Calculated properties

AsIn$_{2}$P (space group R3m, rhombohedral), (0001)-plane biaxial strain: +2% by MS1 -> calculated smallest direct gap 0.183 eV
Ba$_{2}$CaO$_{3}$S$_{3}$Zn$_{3}$ (space group R3, rhombohedral) by WC -> hole mass (harmonic mean over directions) 0.461 m_e
OPdRb$_{2}$Se (space group Imm2, orthorhombic), strained +1.8% in shear between [010] and [001] by RS-DDH -> calculated smallest direct gap 3.204 eV
NaLiCdTiO4 (space group I-4), +3% biaxial strain in the (001) plane by r²SCAN (remark: without LO-TO splitting) -> highest zone-center phonon 730 cm-1
Ga$_{4}$HfMo$_{2}$Ti$_{5}$ (space group C2/m, monoclinic) by PET-OMAD-S (machine-learned potential) -> volume 15.7 Å³/atom
H$_{3}$K$_{2}$Rb (space group Immm, orthorhombic) by HSE06 -> calculated smallest direct gap 3.763 eV
PdNiGe2Si2 (space group R-3m) by OFR2 (remark: doubtful: it includes the strain energy of another functional's geometry) -> formation energy -0.17 eV/atom
HfSe$_{2}$Te$_{2}$Ti (space group P2/m, monoclinic), -2% [010] uniaxial strain by rVV10 -> density of states within about 0.2 eV of the Fermi level 0.307 states/eV per atom, energy relative to the unstrained cell 2.248 meV/atom, uniaxial stress, positive in tension -1.383 GPa
Mg$_{2}$STe$_{4}$Zn$_{3}$ (space group R3m, rhombohedral) by PBEsol -> lowest optical phonon at the zone centre (negative if imaginary) 24.91 cm⁻¹
Al$_{2}$C$_{2}$Ti$_{3}$V (space group P3m1, trigonal) by PET-OMat-S (machine-learned potential) -> lowest optical phonon at the zone centre (negative if imaginary) 95.37 cm⁻¹
As$_{2}$B$_{4}$PSb (space group R3m, rhombohedral) by HISS+SOC -> calculated smallest direct gap 2.839 eV
Li$_{2}$S$_{2}$SiTe$_{2}$Zn (space group C2, monoclinic) by HSE06 (remark: without LO-TO splitting) -> highest zone-center phonon 513 cm-1
AgIn$_{2}$Pt (space group P4/mmm, tetragonal) by PBEsol -> bulk modulus 118 GPa
Ba$_{4}$HIN$_{2}$ (space group R$\bar{3}$m, rhombohedral), +1.5% [0001] uniaxial strain by PBEsol (remark: doubtful) -> mean electronic relative permittivity 6.564, long-wavelength refractive index (mean over directions) 2.562
In$_{3}$Mg (space group Pm$\bar{3}$m, cubic) by r²SCAN -> lattice constant a 4.593 Å, density 6.319 g/cm³, mean distance to the nearest neighbour 3.248 Å [experiment: a = 4.6 Å (L1_2 (AuCu3 type))]
SrCaMgPAs (space group Cmc21), at 0.5 GPa by PBEsol -> volume 25.0 Å³/atom
H$_{2}$PtSr (space group R$\bar{3}$m, rhombohedral) by PBEsol -> elastic Debye temperature 190.1 K
Cd$_{2}$Ir$_{3}$MgRu$_{3}$Ti$_{3}$ (space group Imm2, orthorhombic) by PBEsol -> density of states within about 0.4 eV of the Fermi level 0.810 states/eV per atom, shear modulus (Hill average) 77.74 GPa, Young's modulus (Hill average) 207.8 GPa, highest zone-centre vibration of the computed cell 352.7 cm⁻¹, energy of mixing from MgTiRuIr and CdTiRuIr in the F-43m structure -4.400 meV/atom, Poisson's ratio (Hill average) 0.336
CdHg$_{2}$MgSeTe$_{3}$ (space group Cm, monoclinic) by r2SCAN-L -> volume 33.8 Å³/atom
Cu$_{3}$RuTi$_{4}$ (space group P4mm, tetragonal) by r²SCAN -> volume 14.3 Å³/atom
AsIn$_{4}$P$_{3}$ (space group Cm, monoclinic) by r²SCAN -> mean distance from the As site to its 4 nearest neighbours 2.618 Å
NaF3 (space group R-3m) by TASK (remark: doubtful) -> electron effective mass 4.96 m_e
LaScIn2O6 (space group R-3) by r²SCAN -> lowest optical phonon at the zone centre (negative if imaginary) 104.8 cm⁻¹, mean electronic relative permittivity 3.880, long-wavelength refractive index (mean over directions) 1.970, birefringence (extraordinary less ordinary index) -0.079
Na$_{2}$O$_{4}$W (space group I$\bar{4}$2m, tetragonal) by HSE12 -> lowest optical phonon at the zone centre (negative if imaginary) 123.6 cm⁻¹